DFT results

| Formula | Symmetry | Case | Functional | Remark | Result |
|---|---|---|---|---|---|
| vacant O site near the boundary between non-crystalline Al<sub>2</sub>O<sub>3</sub> and non-crystalline InGa<sub>3</sub>Zn<sub>2</sub>O<sub>8</sub> | - | a-InGa<sub>3</sub>Zn<sub>2</sub>O<sub>8</sub> side, 2.6 Å from interface 1, local coordination 1 Ga + 2 Zn | TASK | one site in one model; shallow levels aren't counted; includes a wider rearrangement of the stack; a lower structure may be missing | preferred charge state for a Fermi level at the valence band top of amorphous InGa<sub>3</sub>Zn<sub>2</sub>O<sub>8</sub> 2 e; thermodynamically stable charge state for E<sub>F</sub> at the a-InGa<sub>3</sub>Zn<sub>2</sub>O<sub>8</sub> CBM 0.00 e |
| one zinc atom adsorbed on a graphene sheet | - | - | r²SCAN+rVV10 | this method missed its lab check on barriers | activation energy for adatom hopping along the easiest direction 0.006 eV |
| W (110), bare | - | reaction C2H5S* → C2H5* + S* at a full inhibitor layer of diethyl sulfide (bound by Et2S → C2H5S* + C2H5*; 2.7 per nm²), 1.48 nm² of surface per supercell | transition-state theory on rev-vdW-DF2//r²SCAN+rVV10 | r2SCAN+rVV10 missed its lab check on layers' densities and losses | forward Arrhenius activation energy at 250 °C 0.21 eV; log10 of the first-order rate constant of the forward reaction in s⁻¹ at 250 °C 11.2; log10(forward TOF / s⁻¹) at 250 °C, without the back reaction 11.2 |
| free pair of neutral oxygen and calcium atoms | - | lowest-energy electronic state found | scalar-relativistic r²SCAN | - | highest occupied orbital eigenvalue ε<sub>H</sub> at 0.35 Å -4.39 eV; highest occupied orbital eigenvalue ε<sub>H</sub> at 0.4 Å -2.71 eV; highest occupied orbital eigenvalue ε<sub>H</sub> at 0.45 Å -1.44 eV; highest occupied orbital eigenvalue ε<sub>H</sub> at 0.5 Å -2.93 eV; highest occupied orbital eigenvalue ε<sub>H</sub> at 0.6 Å -2.47 eV; highest occupied orbital eigenvalue ε<sub>H</sub> at 0.7 Å -2.56 eV |
| aqueous Si–N hydrolysis of the Si(NHSiH<sub>3</sub>)(NH<sub>2</sub>)<sub>2</sub>-NHSiH<sub>3</sub> cluster model of SiN_x with water as the attacking species | - | microsolvated by 3 additional waters, in pure water, associative channel | LC-ωPBE-D3(BJ)/SMD//B3LYP-D4 | this method missed its lab check; ωB97M-V's Si-N barriers are far below those from measured etch rates | effective activation Gibbs energy at 25 °C (maximum rise above the lowest preceding minimum, reactants included) 76.9 kJ mol⁻¹; log₁₀(k<sub>TST</sub>/s⁻¹) per bond (pure H₂O, 25 °C) -0.7 |
| N on O's site in amorphous InGaZnO4 of low density (4.75 g/cm³) | - | - | HSE06 | a learned potential made the glass; not checked against measurements, and a related check on crystals missed; a single hole may be bound too weakly | standard deviation of the (+1/0) charge transition level over sites 0.43 eV; standard deviation of the (0/-1) charge transition level over sites 0.28 eV; SD over sites of the (+1/0) CTL above the VBM 0.45 eV; SD over sites of the (0/-1) CTL above the VBM 0.35 eV |
| Ge vacancy near the SiO<sub>2</sub>/Si<sub>0.75</sub>Ge<sub>0.25</sub>(001) interface (Si<sub>0.75</sub>Ge<sub>0.25</sub> strained to Si) | - | z = 7.7 Å into Si<sub>0.75</sub>Ge<sub>0.25</sub>, with z = 0 at interface 1, site surrounded by 1 Ge and 3 Si nearest neighbours | HSE06 | one site in one model; this method missed its lab check | isotropic 29Si hyperfine parameter at the most spin-polarized atom in charge state -1 -279.2 MHz |
| SiHF* decomposition to SiH* + F* on the Si termination of C49-TiSi<sub>2</sub>(021) in the a < c < b cell setting | - | - | r²SCAN+rVV10//rev-vdW-DF2 | not checked against measurements | surface reaction energy ΔE, each adsorbate in its own cell -0.29 eV |
| gas-phase dissociative ionization e⁻ + IrCp(C2Me2)(CO) → IrCp(CO) + MeC≡CMe⁺ + 2 e⁻ | - | C2Me2: 2-butyne | r²SCAN-D4//ωB97X-D3(BJ) | not checked against measurements; a ground state's spin is unsure | minimum energy thermochemically required for the reaction at 0 K 11.54 eV |
| the gas-phase reaction MoOCl4 + SiH(OSiH3)3 → MoO(Si(OSiH3)3)Cl3 + HCl | - | second reactant: a molecular model of a hydride; surface modeled: silica | ωB97X-D3(BJ) (ωB97X-V for some structures) | - | entropy change from separated reactants to the transition state on the singlet potential energy surface at 298 K and 1 bar -176.2 J/(mol K); ZPE correction to the singlet barrier height measured from the isolated reactants -6.0 kJ mol⁻¹ |
| a-Si<sub>3</sub>N<sub>4</sub> surface at coverages of 4.3 nm⁻² for F and 4.3 nm⁻² for NH | - | reaction HfCp(NMe2)3 → Hf(C5H5)(NMe2)2* + NMe2* (opening one of the surface's Si-N bonds; HfCp(NMe2)3 = (cyclopentadienyl)tris(dimethylamido)hafnium), 1.16 nm² supercell, gas pressure 10 Pa | transition-state theory on optB88-vdW//r²SCAN+rVV10 | r2SCAN+rVV10 missed its lab check on sticking probabilities; a higher saddle may lie on the way; crowded by its periodic images; its edge-sharing tetrahedra may be unusually reactive; one patch of a glass that a learned potential made; the adsorbed molecule has a nearly broken bond; the saddle covers only part of the step; the slab has a lower form; with estimated vibrations | log10 of the rate constant from the adsorbed state in s⁻¹ at 250 °C 10.5 |
| Si–N bond cleavage by HF together with H<sub>3</sub>O⁺ in the silicon nitride cluster model Si(OH)<sub>3</sub>-NHSiF<sub>3</sub> in aqueous solution | - | associative route in 1 M pre-associated etchant with 3 extra explicit solvent waters | LC-ωPBE-D3(BJ)/SMD//B3LYP-D4 | this method missed its lab check | TS4 free energy referenced to the infinitely separated reactants (Si–N bond rupture and H transfer, 25 °C) 29.7 kJ mol⁻¹; Gibbs energy ΔG of the post-reactive complex relative to the reactants at infinite separation (25 °C) -19.1 kJ mol⁻¹ |
| Ti-doped m-Hf<sub>0.5</sub>Zr<sub>0.5</sub>O<sub>2</sub> (P21/c), 18.8 cat% Ti | - | zero stress, one Hf<sub>13</sub>Zr<sub>13</sub>Ti<sub>6</sub>O<sub>64</sub> special quasirandom structure (SQS) | r²SCAN+rVV10 | - | ECN(Ti) 5.7; average bond length l<sub>av</sub> of Ti 1.998 Å; ECN(Hf) 6.7; average bond length l<sub>av</sub> of Hf 2.121 Å; ECN(Zr) 6.7; average bond length l<sub>av</sub> of Zr 2.131 Å |
| CuAl<sub>2</sub> | I4/mcm, tetragonal | V_Al–S complex, S coordinated by 4 Al and 2 Cu, vacancy formation energy included, S from H<sub>2</sub>S releasing H<sub>2</sub>, removed Al referenced to elemental Al | RPBE on rescaled r²SCAN geometries | not checked against measurements | heat of solution without zero-point correction 0.83 eV; ΔE<sub>sol</sub> (with r2SCAN ZPE correction) 0.74 eV |
| Si–Ge bond cleavage in SiF<sub>3</sub>-GeH<sub>3</sub> (a cluster model of SiGe) by OH⁻ in aqueous solution | - | plus 3 explicit H2O, etchant conc. 1 M, proceeding associatively | r²SCAN-D4/SMD//B3LYP-D4 | this method missed its lab check | Gibbs energy ΔG of the post-reactive complex relative to the reactants at infinite separation (25 °C) -160.9 kJ mol⁻¹ |
| wurtzite GaN | P6<sub>3</sub>mc, hexagonal | point defect Ir<sub>i</sub>, M<sub>tot</sub> = 1 μ_B at q = 0, M<sub>tot</sub> = 0 μ_B at q = -1 | HISS | - | generalised configuration coordinate offset ΔQ between the 0 and -1 charge states 2.03 amu^½ Å; maximum atomic displacement between charge states 0 and -1 0.11 Å |